Computed values

CsTe4 in P21/c; G0W0@r2SCAN; calculated E_g^dir (G0W0, no excitonic effects) 1.24 eV
Pb5Se6 in C2/m; r2SCAN+rVV10; magnetic moment 0.00 Bohr magnetons per atom
Mg3Ta2O8 in I41/a; r2SCAN, of the electrons alone, at long wavelengths; linear birefringence 0.014; refractive index 1.947
perovskite SrHfS₃ in Pnma; G0W0@r2SCAN; electron energy at the onset of rapid impact ionization from G0W0 6.3 eV; calculated G0W0 quasiparticle gap used in the ionisation rate calculation 2.67 eV; G0W0 quasiparticle lifetime of electrons 15 eV above the conduction band minimum 0.59 fs
ordered ZnTe₀.₂₅Se₀.₇₅ in I4̄2m; r2SCAN+rVV10; magnetic moment 0.00 Bohr magnetons per atom
Mo₃S₃Br in R3̄; r2SCAN, from the Fermi surface; mean free-carrier plasma frequency ω_pl 1.53 eV
Fe₇Co₄Ga in P1̄; r²SCAN; modulus of rigidity 98 GPa; Young's modulus 249 GPa
Zr₂Te₃ in R3̄; r²SCAN; magnetic moment 0.00 Bohr magnetons per atom
MgSi₂O₅ in Pbam; r²SCAN; crystallographic density D_x 3.81 g cm⁻³; E_hull (compound itself excluded from the hull) 147 meV atom⁻¹; cohesive energy per atom 6.06 eV per atom
ZrNb2C2 in R-3m, spin-orbit: if heavy; anisotropic Eliashberg theory in r2SCAN; anisotropic Eliashberg Tc with the r2SCAN functional (incl. SOC correction, if any) 0.0 K
CuC2NH5I in P-1; HSE06+D3; magnetic moment 0.00 Bohr magnetons per atom
Ti₄V₃ in R3̄m, (011̄5) slab; PBEsol; work function Φ 3.69 eV
Bi₆MoO₁₂ in R3̄; HSE06; calculated smallest valence-to-conduction band separation at the same k-point 2.89 eV; calculated E_g^SOC 2.37 eV
TlCrSnS₄ in Pm; r2SCAN+rVV10 (remark: without scattering by spins); aa component of the lattice thermal conductivity tensor at room temperature (BTE with r2SCAN force constants) 2.53 W m⁻¹ K⁻¹; lattice thermal conductivity along the b axis at room temperature (BTE, r2SCAN) 5.12 W m⁻¹ K⁻¹; lattice thermal conductivity κ_L in the c direction at room temperature from the phonon BTE with the r2SCAN functional 0.95 W m⁻¹ K⁻¹; isotope-pure κ_ph at room temperature, averaged over directions (BTE, r2SCAN) 2.87 W m⁻¹ K⁻¹; maximum directional lattice thermal conductivity at room temperature from the Boltzmann transport equation with r2SCAN 5.12 W m⁻¹ K⁻¹
AgHg₂InS₄ in I4̄2m; r²SCAN; volume per atom 25.3 Å³ per atom
HgSnTeO₆ in P3̄1c; r²SCAN; maximum directional lattice thermal conductivity at room temperature from the Boltzmann transport equation with r2SCAN 5.26 W m⁻¹ K⁻¹; lattice thermal conductivity enhancement on isotopic purification at room temperature (r2SCAN) 0.99 %
Hf₂Ni₂Si₃ in C2/m, (010) slab, no spin; r²SCAN; work function Φ 4.45 eV
Fe₁₄CoGe in Cmmm; phonons alone in PBEsol, with the spins held in order, at 300 K; electron mean free path due to electron-phonon scattering at room temperature 6.6 nm; phonon-limited electrical resistivity at room temperature 21.02 μΩ cm
NiV₂O₆ in P4₂/mnm, (110) slab; r2SCAN+U (remark: perhaps lowered by a distortion); surface energy 0.59 J m⁻²
Cu₂AlBSe₄ in I4̄; r2SCAN+rVV10; maximum directional lattice thermal conductivity at room temperature from the Boltzmann transport equation with r2SCAN 5.80 W m⁻¹ K⁻¹
defect chalcopyrite HgAl₂Te₄; HSE06; calculated smallest valence-to-conduction band separation at the same k-point 1.92 eV
Ti₃Ta₂B₆ in Cmmm, (101) slab; r²SCAN; surface energy 3.31 J m⁻²
double perovskite Ca₃WO₆; r²SCAN; maximum directional lattice thermal conductivity at room temperature from the Boltzmann transport equation with r2SCAN 2.89 W m⁻¹ K⁻¹
GeTe in Cmcm; r2SCAN+D4; calculated energy band gap 0.00 eV [measured: GeTe (amorphous): optical gap = 0.7 eV (298 K, Tauc gap)]